Computed values

formula & system & method & remark & result \\
\hline
uncovered (0001) face of cobalt & surface Co atom (bonded to 9 Co, and to Zr of the adsorbate; 0.2 Å below the adsorbate-free surface's top heavy atom) beside intact adsorbed ZrCl4, θ = 1.19 nm⁻² & r2SCAN ΔSCF on r2SCAN+rVV10 geometries & its lab check passed, but had no case like this; about the mean of a spin-split line & Co 2p3/2 binding energy shift relative to the substrate peak 0.10 eV; initial-state part of BE(Co 2p3/2) − BE(substrate Co 2p3/2) -0.10 eV; final-state (screening) contribution to the Co 2p3/2 binding energy shift from the substrate line 0.20 eV \\
single S adatom on clean AlN(10-10) & - & transition-state theory on HSE06//r2SCAN+rVV10 with r2SCAN+rVV10's prefactor & the same calculation in r2SCAN+rVV10 missed its lab check on barriers & adatom hop rate per path along the easy diffusion direction at 25 °C 5.8e-16 s⁻¹; adatom hop rate per path along the easy diffusion direction at 100 °C 2.9e-10 s⁻¹; adatom hop rate per path along the easy diffusion direction at 250 °C 0.00094 s⁻¹; adatom hop rate per path along the easy diffusion direction at 400 °C 3.8 s⁻¹ \\
Si0.5Ge0.5(100)-(2×1), with one H on each dimer atom & C atom (in CH3Zn; bonded to 3 H and Zn) of reacted ZnMe2 (split into CH3Zn (on Ge) and CH3 (on Si)), coverage 0.82 per nm² & PBEsol ΔSCF on r2SCAN+rVV10 geometries & not checked against measurements; one random arrangement of the alloy; other products may be lower; a charge-transfer final state, so the main line may lie higher & core-level C 1s binding-energy shift (relative to C bonded to 3 H and Zn in gaseous ZnMe2) -1.04 eV \\
amorphous indium gallium zinc oxide with an atomic ratio of In:Ga:Zn = 1:4:1 & Ga atom (bonded to 4 O and 1 H; to 4 O without the defect; 1.71 Å from the defect) at an O vacancy holding one H (charge +1; as H on metal; the missing O was bonded to 3 Ga; nearest metals Ga at 1.7 Å, Ga at 1.9 Å, Ga at 2.4 Å, Ga at 3.6 Å and Ga at 3.8 Å) & DFT-r2SCAN & such values missed their lab check; a learned potential made the glass & ⁷¹Ga C_Q -29.7 MHz; EFG tensor asymmetry 0.68 \\